Calculated properties

crystal	symmetry	system	theory	remark	result
GaSb-I	-	Ti-for-Ga substitution (Ti_Ga), total magnetic moment 1 μB for q = 0 and 2 μB for q = -1	DFT-HSE06	-	mass-weighted displacement ΔQ between the charge states (0/-1) 1.50 amu^½ Å; largest displacement of an atom between the charge states (0/-1) 0.04 Å
an O vacancy with added N near the interface of amorphous Al2O3 on amorphous In3GaZn2O8	-	6.7 Å into the amorphous In3GaZn2O8 from interface 2	DFT-HSE06	one site in one model; the defect moves or rebonds away from this site; a lower structure may be missing; includes a wider rearrangement of the stack; an unsure charge correction; its depth differs with its charge; not checked against measurements	binding energy (positive if bound) relative to a free N atom (Fermi level at the VBM of amorphous In3GaZn2O8) 5.35 eV
layered hexagonal phase of GaN containing lithium at 12.5% and tantalum at 12.5% of the cation sites, constrained to stay flat	-	unstressed, disorder represented by a single Ga36Li6Ta6N48 quasirandom cell	DFT-PBEsol	not checked against measurements	lattice constant a 3.358 Å; lattice constant c 4.643 Å
surface reaction NbI5* → NbI4* + I* on silicon-terminated NbSi2(10-12) precovered with 3.3 N(CH3)2/nm²	-	lateral cell area: 1.53 nm²	harmonic transition-state theory on RPBE//rev-vdW-DF2	the barrier may be too high, as the path starts above the reactants' lowest state; the saddle has no imaginary mode on a rigid slab; the surface itself rearranges; the layer rearranges into a higher form than its reference, and a lower one may exist; the search may have missed a lower arrangement of the layer; may be too fast, as any rise to the separated fragments isn't counted	log10 of the reaction probability per collision from the gas (300 °C, if the layer doesn't block it) -20.8
non-crystalline In-Zn oxide of metal composition In:Zn = 1:2	-	O atom (bonded to 2 In and 2 Zn; 3.92 Å from the defect) at an O vacancy holding one H (charge +1; as H on metal; the missing O was bonded to 2 In and 2 Zn; nearest metals Zn at 1.9 Å, In at 2.0 Å, Zn at 2.3 Å, In at 2.4 Å and Zn at 3.3 Å)	LAK on r²SCAN geometries	such values missed their lab check; a learned potential made the glass	quadrupole coupling C_Q of ¹⁷O -1.31 MHz
bare, unpassivated (10-10) GaN	-	surface N atom (bonded to 3 Ga, and to Ga of the adsorbate; level with the adsorbate-free surface's top heavy atom) beside intact adsorbed GaMe3, surface coverage 1.01 nm⁻²	HSE06 ΔSCF on r²SCAN+rVV10 geometries	its lab check passed, but had no case like this; at best metastable, as a reacted form is lower	core-level N 1s binding energy (from the vacuum level of the adsorbate-free surface, calibrated to one measured line) 401.63 eV; core-level N 1s binding-energy shift (relative to the substrate's own line) -0.16 eV
amorphous HfO2 on an amorphous SiO2 substrate	-	Hf atom (bonded to 5 O at 1.99 to 2.15 Å; 4.9 Å from the defect's centre; 0.8 Å into the amorphous HfO2 from the interface) at interstitial O (charge 0; 0.3 Å into the amorphous HfO2 from the interface) in a stack	r²SCAN ΔSCF on HSE06 geometries	atoms' shifts narrowly missed their lab check; one small model of the interface; a lower structure may be missing; the frozen core made Hf's shifts 21% too large in test molecules	core-level Hf 4f binding-energy shift (relative to the mean line inside the amorphous HfO2 without the defect) 0.20 eV
ZrSiO4	I41/amd	Cr on Si's site	r²SCAN with HSE06 band edges	such peaks were too low in GaN; this method missed its lab check on levels	emission peak if radiative (electron capture at charge +1) 3.11 eV
cubic BAs	-	interstitial N diffusion, path: the lowest for long-range travel, charge +1	DFT-r2SCAN	not checked against measurements	migration barrier 1.48 eV; migration volume (positive if pressure raises the barrier) -1.2 Å³; slope of the migration barrier with tensile biaxial strain in the (001) plane (minimum over orientations) -52 meV/%; slope of the migration barrier with tensile biaxial strain in the (001) plane (maximum over orientations) 123 meV/%; slope of the migration barrier with tensile strain under uniaxial stress along [110] (minimum over orientations) -81 meV/%; slope of the migration barrier with tensile strain under uniaxial stress along [110] (maximum over orientations) 66 meV/%
polar o-phase (Pca21) Hf0.5Zr0.5O2 (111) layer between two grounded Rh (111) contacts	-	6 cation planes thick, ordered alloy, fcc Rh strained to fit the film, abrupt single-domain model, polarization counted from cubic fluorite, with 1 O added for each outermost cation at its top interface, polarized toward the top interface	r²SCAN+rVV10	not checked against measurements	out-of-plane polarization in the film's middle as a share of the bulk's 127 %
VCl4 + SiCl3 → VCl3 + SiCl4 (abstraction, gas phase)	-	-	ωB97X-D3(BJ)	-	Si-Cl distance (new bond in the second product) 2.02 Å; Si-Cl Mayer bond order (new bond in the second product) 1.25; Hirshfeld charge on the Si in the second product 0.34 e
the gas-phase oxidative addition Ru(PhEt) + SiHCl3 → RuH(SiCl3)(PhEt)	-	PhEt: ethylbenzene	PW6B95-D3(BJ)//ωB97X-D3(BJ) (ωB97X-V for some structures)	the same calculation in ωB97M-V missed its lab check on transition metals' reaction enthalpies; an atom bridges the metal and another atom in the product	reaction enthalpy at 298 K -256.2 kJ/mol
H-passivated Si(100)-2×1 surface made up of H–Si–Si–H dimers	-	band of the C-C stretch of CH3 bonded to C (mixed with the C-C stretch of CH bonded to two C; the higher in wavenumber of 2 such; 2 modes per cell) at the reacting site after the step Si-H* + Ir(acac)3 → Si-Ir(acac)2* + Hacac, A_cell = 1.2 nm²	r²SCAN+rVV10	the product may have lower forms	mean length of the stretching bonds 1.499 Å; Cartesian force constant between the bond's two atoms (along the bond) 19.4 eV/Å²; share of the named motion in the band 47 %
AuAl2	Fm-3m	Br trapped at a vacancy of Al	RPBE on rescaled r²SCAN geometries	not checked against measurements; the lowest interstitial has a host atom off its site, which may take a high barrier to reach; in the undisturbed crystal it would dissolve less, bind to vacancies much more strongly and perhaps move faster	log10 of the vacancies per host atom needed to trap half of the Br (100 °C) -30.3; log10 of the vacancies per host atom needed to trap half of the Br (400 °C) -16.7; log10 of the vacancies per host atom needed to trap half of the Br (800 °C) -10.3
outward transport of hydrogen atoms at the NiAl (100) facet terminated by aluminum	-	7 H adatoms per cell (10.6 per nm²), the least tightly bound one going from its lowest-energy absorbed state 2.15–4.3 Å deep to the lowest-energy one up to 2.15 Å deep, the rest staying on the surface	RPBE on rescaled rev-vdW-DF2 geometries	not checked against measurements	overall barrier (without zero-point energy) 0.51 eV
gas-phase ion-pair formation e⁻ + GaMe(NMe2)2 → GaMe(NMe2)⁻ + NMe2⁺ (rearranged) + e⁻	-	-	ωB97M-V//ωB97X-D3(BJ)	not checked against measurements	thermochemical threshold energy at 0 K 7.66 eV
low quartz (SiO2)	-	Mg-for-Si substitution complexed with a F-for-O substitution (Mg_Si–F_O), total magnetic moment 0 μB for q = +1 and 1 μB for q = 0	HISS	it has rearranged away from the named sites; this method missed its lab check	transition level above valence band (+1/0) 1.82 eV; transition level below conduction band (+1/0) 7.16 eV
Zr(NMe2)4 adsorbed on bare In0.5Ga0.5As(110)	-	coverage 0.51 × 10¹⁴ cm⁻², molecular state	HSE06-D3//r²SCAN+rVV10	the same calculation in r2SCAN+rVV10 missed its lab check; the alloy is an ordered stand-in	adsorption energy (negative if bound) -2.36 eV
ordered Hf0.5Zr0.5O2	Pc, #7	Sc-for-Hf substitution (Sc_Hf), polar orthorhombic phase, Hf and Zr in alternate (001) planes, charge 0, spin 1/2, about C1 symmetry, nucleus: O with 2 Hf at 2.03 to 2.22 Å and 1 Zr at 2.16 Å, 2.58 Å from the atom with the most spin	r²SCAN on HSE06 geometries	a lower, rearranged state exists; in a test radical the isotropic part was over 25% off the all-electron value	isotropic ¹⁷O hyperfine coupling a -19.0 MHz; axial ¹⁷O hyperfine coupling b (A∥ = a + 2b) -18.4 MHz
BaF2 (111) surface	-	reaction Ba* + F* + HNMe2(g) → Ba(NMe2)* + HF(g) at a top Ba atom (originally bonded to 7 F), A = 1.48 nm² per surface cell	rev-vdW-DF2//r²SCAN+rVV10	not checked against measurements	reaction energy of the ligand's uptake 2.20 eV
InAs	F-43m, #216	(111)[11-2] shear at a constant hydrostatic pressure of 4 GPa, other stress components relaxed, stress and strain relative to the hydrostatic state	DFT-r2SCAN	-	true shear stress (at 1.4% shear strain) 0.31 GPa; true shear stress (at 3.5% shear strain) 0.71 GPa; true shear stress (at 7% shear strain) 1.32 GPa; true shear stress (at 10.5% shear strain) 1.82 GPa; true shear stress (at 14% shear strain) 2.21 GPa; true shear stress (at 17.5% shear strain) 2.52 GPa
Y,Mo-codoped polar orthorhombic ZrO2 (Pca2₁) with 6.25% Y and 3.12% Mo on the cation sites	-	zero external stress, single Zr29Y2MoO64 SQS cell, concerted ferroelectric switching via tetragonal geometry	DFT (LDA)	not checked against measurements	energy of the reversed state relative to the start, with the dopants left in place -5.6 meV per formula unit; spontaneous polarization (half the charge switched along c) 55.5 μC/cm²
hexagonal La2O3	-	Ti-for-La substitution (Ti_La), charge 0, spin 1/2, about Cs symmetry, nucleus: La with 7 O at 2.37 to 2.79 Å, 3.95 Å from the atom with the most spin, mean of 2 alike	DFT-HSE06	hardly checked against measurements for such a metal; the isotropic part lacks core polarization	isotropic ¹³⁹La hyperfine coupling a -2.60 MHz; axial ¹³⁹La hyperfine coupling b (A∥ = a + 2b) 0.22 MHz
reaction Rh(acac)(cod)* → Rh(acac)* + cod* on Rh(211) precovered with 1.1 acac per nm²	-	1.78 nm² cell, acac: acetylacetonate, cod: 1,5-cyclooctadiene	rev-vdW-DF2	this method missed its lab check on clean surfaces' barriers; the barrier may be far too high, as the path may not begin at the reactant's lowest pose; close to its periodic image, so may depend on the cell's size; DFT didn't follow the whole path	activation barrier from the adsorbed reactant 1.11 eV; energy of the transition state relative to the gas-phase reactant -2.37 eV
shorted parallel-plate capacitor made of (0001)-oriented WZ Al0.67Sc0.33N and (111)-oriented, titanium-terminated TiN electrodes	-	8 cation planes thick, ordered alloy with zigzag chains of the rarer cation, rock-salt TiN strained to fit the film, abrupt single-domain model, with 1/3 H added for each outermost cation at its top interface, polarized away from the top interface	RPBE on r²SCAN+rVV10 geometries	not checked against measurements; the electrode is strained by up to 5.6%	shift of the top interface's electron barrier from the stoichiometric interface's 0.03 eV
clean rutile GeO2 (110) surface	-	ordered monolayer of the phosphonic acid C6H7O3P (R-PO(OH)2 → RPO3H* + H*, R = phenyl, H* on a surface anion), coverage 2.8 molecules nm⁻², 1 per surface cell	r²SCAN+rVV10 on rev-vdW-DF2 geometries	not checked against measurements; sensitive to the slab's thickness	reaction energy per molecule (from the uncoated surface and the gas, negative if favourable) -3.74 eV
hydroxylated anatase TiO2(001), with 4.7 terminal OH per nm²	-	reaction O-H* + Ti(OEt)4 → O-Ti(OEt)3* + EtOH (first ligand exchange), 1.28 nm² cell	r²SCAN+rVV10	-	zero-point correction to the adsorption energy before reaction 0.02 eV
HCOOH(ads) → COOH(ads) + H(ads) on chd-precovered (1.2 nm⁻²) Ru(10-15)	-	1.69 nm² cell, chd: 1,3-cyclohexadiene	r²SCAN+rVV10//rev-vdW-DF2	the same calculation in rev-vdW-DF2 missed its lab check on clean surfaces' barriers; the saddle is mainly another motion than the bond's breaking	activation barrier from the adsorbed reactant 0.20 eV; reverse activation barrier from the separately adsorbed products 0.91 eV
reaction Ni(CH2CHCH2)(Cp)* → Ni(CH2CHCH)(Cp)* + H* on Al-terminated Ni2Al3(10-11)	-	-	harmonic transition-state theory on RPBE//rev-vdW-DF2	the barrier may be too low, as DFT didn't follow the whole path	log10 of the forward rate constant in s⁻¹ (200 °C) 7.2; log10 of the forward rate constant in s⁻¹ (300 °C) 8.3; log10 of the forward rate constant in s⁻¹ (400 °C) 9.0; log10 of the backward rate constant in s⁻¹ (300 °C, per site at unit coverages) -8.5; log10 of the reaction probability per collision from the gas (300 °C) -6.0
wurtzite AlN	-	Ir-for-Al substitution (Ir_Al), total magnetic moment 2 μB for q = -2 and 1 μB for q = -3, metastable configuration at q = -3	DD-r²SCAN	the carrier changes its orbital on the way; such barriers missed their lab check, and real ones can be far lower	Marcus capture barrier (electron capture at charge -2) 0.00 eV
a-InGaZnO4 (6.9 OH/nm²)	-	N atom (in C10H31N5Ta; bonded to 2 C and Ta; one of 3 alike) of reacted Ta(NMe2)5 (turned into C10H31N5Ta (with H from the slab, on Ga and O)), surface coverage 0.86 nm⁻²	r²SCAN ΔSCF on r²SCAN+rVV10 geometries	not checked against measurements; one small patch, and a learned potential made the glass; the surface is metastable, as it has a lower form; other products may be lower	core-level N 1s binding-energy shift (relative to N bonded to 2 C and Ta in gaseous Ta(NMe2)5, a mean over 5 such atoms) 0.06 eV; initial-state part of the N 1s shift (relative to N bonded to 2 C and Ta in gaseous Ta(NMe2)5, a mean over 5 such atoms) 0.97 eV; final-state (screening) part of the N 1s shift (relative to N bonded to 2 C and Ta in gaseous Ta(NMe2)5, a mean over 5 such atoms) -0.91 eV
monoclinic HfO2	-	Os-for-Hf substitution (Os_Hf), charge +2, spin 1, about C1 symmetry, nucleus: Hf with 7 O at 2.02 to 2.23 Å, 3.44 Å from the atom with the most spin	DFT-HSE06	hardly checked against measurements for such a metal; the isotropic part lacks core polarization	principal ¹⁷⁷Hf hyperfine value (smallest in size) 7.26 MHz; principal ¹⁷⁷Hf hyperfine value (middle in size) 7.62 MHz; principal ¹⁷⁷Hf hyperfine value (largest in size) 10.0 MHz